Computed values

Compound; Space group; System; Functional; Result
BaTe3; P-421m; -; r2SCAN+rVV10; average volume per atom 35.2 Å³/atom
Na3La(O2)3; P213; -; DFT-r2SCAN; formation enthalpy -1.62 eV per atom
maricite-type AgMnVO4; -; -; r2SCAN+U+rVV10; "shear modulus 36 GPa; Young's modulus 98 GPa"
K2HgSiTe4; I-42m; -; r2SCAN+rVV10; formation enthalpy -0.65 eV per atom
monoclinic Cd3Se2S; Cc; (33-1) facet; r2SCAN+rVV10; surface energy 0.51 J/m²
trigonal Ba5V3O13; P-3; -; r2SCAN+U; formation enthalpy -3.00 eV per atom
VO(AsO4); Pnma; -; DFT-r2SCAN; theoretical energy gap 2.26 eV
cubic Co6InSnC2; Fm-3m; -; DFT-r2SCAN; incompressibility 203 GPa
AlSi2C2N; Cmc21; (110) surface; DFT-r2SCAN; surface energy 2.69 J/m²
rhombohedral Ni8Zn3In3Sn10; R3m; (0001) facet, slab: large; DFT-r2SCAN; "adsorption energy E_ads of H at the r2SCAN level -0.12 eV; E_ads of CO (r2SCAN) -1.14 eV; E_ads(H) − E_ads(CO) (r²SCAN) 1.02 eV"
orthorhombic YPbSnGe; Cmcm; (010) facet; DFT (LDA); surface energy 0.47 J/m²
Nb4CS4; I4/mcm; no spin; DFT-r2SCAN; "D_calc 3.58 g/cm³; energy of cohesion 5.85 eV per atom; density of states at the Fermi level 0.339 per eV per atom"
rhombohedral Ba2NdN2; R-3m; -; r2SCAN+rVV10; average volume per atom 26.2 Å³/atom
hexagonal Ta7MoN8; P-62m; -; DFT-r2SCAN; magnetic moment 0.00 μB/atom
Nb11N14; R3; -; DFT-r2SCAN; formation enthalpy -1.20 eV per atom
Cu4Ti3O8; R-3m; -; DFT-HSE06; average volume per atom 11.8 Å³/atom